Computed values

Task: estimate the G0W0@ωB97X-D3(BJ)//ωB97X-D3(BJ) result for gaseous TiEt (name: ethyltitanium) (remark: not checked against measurements).
Answer: binding energy of occupied level 7 (counted from the highest, with levels of like energy grouped) 13.9 eV, binding energy of occupied level 8 (counted from the highest, with levels of like energy grouped) 14.5 eV, binding energy of occupied level 9 (counted from the highest, with levels of like energy grouped) 19.2 eV and binding energy of occupied level 10 (counted from the highest, with levels of like energy grouped) 23.1 eV

Q: What does rev-vdW-DF2 give for the band of the rock of CH3 bonded to In (the higher in wavenumber of 2 such; 2 modes per cell) at the reacting site after the step Hf-O-H* + InMe3 → Hf-O-InMe2* + CH4 (earlier: HfCl4 binds at O-H and loses Cl as HCl, then H2O replaces the grafted group's Cl with OH, releasing HCl (three times)) on OH-terminated α-cristobalite SiO2(101) with 4.9 single Si-OH groups per nm² (1.6 nm² surface cell) (remark: not checked against measurements; the product may have lower forms)?
A: The infrared intensity (per cell, field normal to the surface) is 32 km/mol.

Q: What does r2SCAN ΔSCF on r2SCAN+rVV10 geometries give for a surface Ga atom (bonded to 3 N, and to C of the adsorbate; 0.1 Å above the adsorbate-free surface's top heavy atom; one of 2 alike) beside reacted GaMe3 (split into CH3Ga (on Ga and N) and 2 × CH3 (on Ga)) on bare GaN(10-10) (coverage 1.01 per nm²) (remark: its lab check passed, but had no case like this; its calibration, in a metal, may not carry over; other products may be lower)?
A: The core-level Ga 2p3/2 binding energy (from the vacuum level of the adsorbate-free surface, calibrated to one measured line) is 1121.53 eV.

Q: What does r2SCAN+rVV10 give for a C atom (bonded to 3 H and Si; one of 2 alike) of intact adsorbed SiMe2(NMe2)2 on hydroxylated (0001) surface of wurtzite ZnO with 5.6 bridging OH groups per nm² (surface coverage 0.92 nm⁻²) (remark: the slab has an unscreened polarization field; a bond of the surface opens)?
A: The shortest bond length C-H is 1.09 Å, the longest bond length C-H is 1.10 Å, the bond length C-Si is 1.95 Å and the height above the adsorbate-free surface's top heavy atom is 3.1 Å.

Q: What does PBEsol ΔSCF on HSE06 geometries give for a C atom (bonded to 1 H at 1.11 Å and 3 Si at 1.86 to 1.90 Å; bonded to the added H; 1.1 Å into the 4H-SiC from the interface at the C face (000-1) of 4H-SiC) at interstitial H (charge 0; spin moment 1 μB; 2.1 Å into the 4H-SiC from the interface at the C face (000-1) of 4H-SiC) in a stack of nitrided SiO2 on the polar faces of 4H-SiC (remark: atoms' shifts narrowly missed their lab check; one small model of the interface)?
A: The initial-state part of the C 1s shift (relative to the mean line inside the 4H-SiC without the defect) is -0.02 eV and the final-state (screening) part of the C 1s shift (relative to the mean line inside the 4H-SiC without the defect) is 0.17 eV.

Q: What does rev-vdW-DF2 give for the reaction cyclo[CH(O)CHCHCHCH]* → cyclo[CCHCH(O)CHCH]* + H* on Rh(100) (remark: not checked against measurements)?
A: The reaction energy (each species adsorbed separately) is 0.45 eV.

Q: What does ωB97M-V/SMD//B3LYP-D4 with 12 explicit outer waters give for [Cu(C2H4NO2)2(H2O)2](aq) (octahedral, doublet, ligand bound by 2 amine N and 2 carboxyl O; ligand, in any protonation state: glycinate)?
A: The total intrinsic atomic orbital charge on the outer waters is -0.03 e.

Task: estimate the HSE06 at r2SCAN's lattice result for a complex of a lithium substitutional on zinc and an indium substitutional on zinc in zincblende ZnSe (charge 0, Cs symmetry, local vibrational mode: the 3rd highest of 3, mainly a stretch of Se-Li).
Answer: harmonic wavenumber (64-site cell, one k-point) 361 cm-1

Task: estimate the B3LYP-D4/C-PCM result for the cleavage by HF with H3PO4 of the Si–N bond of Si(OSiH3)3–NHSiH3, a silicon oxynitride cluster, in aqueous medium (3 more waters included explicitly, 1 mol dm⁻³ etchant with its components already associated, proceeds associatively) (remark: this method missed its lab check; ωB97M-V's Si-N barriers are far below those from measured etch rates).
Answer: Gibbs energy rise at 25 °C (between the two points that set ωB97M-V's barrier) 50.2 kJ/mol

Q: What does HSE06 on r2SCAN+rVV10 geometries give for polar orthorhombic (Pca21) Hf0.5Zr0.5O2 with Lu on 6.25% of the cation sites and compensating vacancies on 1.56% of the O sites ((111)-oriented film at +2% epitaxial strain, biaxial, one Hf15Zr15Lu2O63 special quasirandom structure, uniform switching through the t-phase)?
A: The calculated band gap (at the transition state) is 5.26 eV.

Q: What does HSE06 give for a complex of a vacant arsenic site and a silicon substitutional on arsenic in zincblende GaAs (charge +1, spin 1/2, about Cs symmetry, nucleus: Ga with 3 As at 2.40 Å, 4.34 Å from the atom with the most spin, mean of 2 alike) (remark: this charge is never the stable one; the isotropic part lacks core polarization)?
A: The isotropic ⁶⁹Ga hyperfine coupling a is 18.4 MHz and the axial ⁶⁹Ga hyperfine coupling b (A∥ = a + 2b) is 12.1 MHz.

Task: estimate the CCSD(T)//ωB97X-D3(BJ) result for the gas-phase dissociative ionization e⁻ + FeCp(OH) → Fe(OH) + Cp⁺ + 2 e⁻ (remark: not checked against measurements; a ground state's spin is unsure).
Answer: thermochemical threshold energy at 0 K 12.22 eV

Task: estimate the r2SCAN result for cubic GaSb in F-43m (under [110] uniaxial tensile stress).
Answer: transverse strain (along [001], at 1% tensile strain) -0.4 %, transverse strain (along [001], at 2.5% tensile strain) -1.0 %, transverse strain (along [001], at 5% tensile strain) -2.2 %, transverse strain (along [001], at 7.5% tensile strain) -3.3 %, transverse strain (along [001], at 10% tensile strain) -4.5 % and transverse strain (along [001], at 12.5% tensile strain) -5.7 %

Task: estimate the PBEsol on r2SCAN+rVV10 geometries result for a wurtzite-phase AlN(0001) layer between two platinum (111) contacts held at the same potential (8 cation planes thick, fcc Pt strained to fit the film, abrupt single-domain model, with 1/3 N removed and 1/3 O added for each outermost cation at its top interface) (remark: not checked against measurements; an electrode reconstructed; such voltages were far off in lab checks, mostly with the wrong sign).
Answer: built-in voltage (top electron barrier minus bottom, at zero displacement field) -0.42 V

Q: What does RPBE//r2SCAN+rVV10 give for the reaction Sn(acnac)2* + 2 F* → Sn vacancy + SnF2(acnac)2(g) (acnac = 4-iminopent-2-en-2-olate) at a top Sn atom (originally bonded to 6 F) on (001)-oriented SnF4 surface (1.65 nm² supercell) (remark: not checked against measurements)?
A: The desorption energy of the etch product is 1.44 eV.

Q: What does LDA on PBEsol geometries give for amorphous Ta45Ti30N25 (melt-quenched) (remark: a learned potential made the glass)?
A: The density of states at the Fermi level is 0.70 states/(eV atom).

Task: estimate the PBEsol result for randomly placed F atoms on Si sites in orthorhombic TiSi2 in Fddd (concentration 9% on the silicon sublattice, 6.2 per 100 sites overall) (remark: many defects may have changed form on relaxing).
Answer: density 4.07 g/cm³ and volume change from the perfect crystal with as many sites (uncertain by 0.5 points or more) 0.9 %

Task: estimate the one-shot HSE06 on r2SCAN+rVV10 orbitals and geometries result for an isolated slab with 6 metal-atom layers built from bulk ferroelectric Pca21 HfO2 in the (111) orientation (polar axis c, 1 × (OH⁻ on +P face, H⁺ on −P face) per 45 Å² cell, 2 Y on Hf sites and 1 O vacancy per cell, dopants in the outermost cation plane on the positive side) (remark: not checked against measurements; includes a lasting rearrangement of the host).
Answer: solution energy (taking up bixbyite Y2O3 and giving off monoclinic HfO2) -0.932 eV per Y

Q: What does HISS give for substitutional Si on an Al site near the amorphous Al2O3/amorphous SiO2 interface (4-coordinated site (all O) in amorphous Al2O3, 0.1 Å away from interface 2) (remark: one site in one model; shallow levels aren't counted; includes a wider rearrangement of the stack)?
A: The stable charge with the Fermi level at the VBM of amorphous Al2O3 is 1 e and the stable charge with the Fermi level at the CBM of amorphous Al2O3 is -1 e.

Q: What does r2SCAN+rVV10 give for a Si dangling bond back-bonded to three N atoms near the interface of Si3N4 on the polar faces of Al0.25Ga0.75N (5.1 Å into the amorphous Si3N4 from interface 2, the N face, (000-1), of Al0.25Ga0.75N against Si3N4, total charge 0, reaction: among the atoms of Si-H + NH3, a step that breaks Si-H, Si-H and N-H and forms Si-H, Si-H and H-N) (remark: one path at one site in one model; not checked against measurements)?
A: The reaction energy (final less initial state) is 0.00 eV.

Q: What does r2SCAN give for interstitial H in the GeO2/Ge(001) interface region (amorphous GeO2 layer, 0.3 Å away from interface 2, bonded to 1 oxygen atom(s) when the charge is +1 and 1 when it is -1) (remark: one site in one model; a metastable level in HSE06; includes a wider rearrangement of the stack; the H stays a proton, with its electrons on the stack's own atoms; the same calculation in HSE06 missed its lab check)?
A: The transition level above valence band of Ge (0/-1) is 0.17 eV.

Q: What does RPBE give for a single Nb adatom on the Ni(111) surface?
A: The distance to the nearest Ni atom (at its lowest site) is 2.25 Å, the height above the clean surface's outermost atom (at its lowest site) is 1.64 Å, the Bader charge (at its lowest site) is 0.83 e, the magnitude of its Hirshfeld spin moment (at its lowest site) is 0.27 μB and the energy in the hcp hollow less that in the fcc hollow is -0.099 eV.

Task: estimate the r2SCAN+rVV10 result for the reaction N-Al(NH2)(OiPr)* + NH3 → N-Al(NH2)2* + iPrOH (co-reactant's ligand exchange; following N-H* + AlMe2(OiPr) → N-AlMe(OiPr)* + CH4 and then N-AlMe(OiPr)* + NH3 → N-Al(NH2)(OiPr)* + CH4; the grafted Al is bonded to one N and two NH2 of the surface) on β-Si3N4(0001) slab with 6.0 NH2 and 6.0 NH surface sites per nm² (cell area 1.50 nm²).
Answer: calculated gap of the thin slab with its surface states (before the step) 3.78 eV and calculated gap of the thin slab with its surface states (after the step, with any gaseous product gone) 3.56 eV

Q: What does r2SCAN give for interstitial H near the interface of orthorhombic HfO2(100) on amorphous Al2O3 (6.3 Å into the orthorhombic HfO2 from interface 2, bonded to 1 O at charge +1, bonded to 2 Hf at charge -1) (remark: one site in one model; shallow levels aren't counted; its depth differs with its charge)?
A: The stable charge with the Fermi level at the VBM of orthorhombic HfO2 is 1 e and the stable charge with the Fermi level at the CBM of orthorhombic HfO2 is -1 e.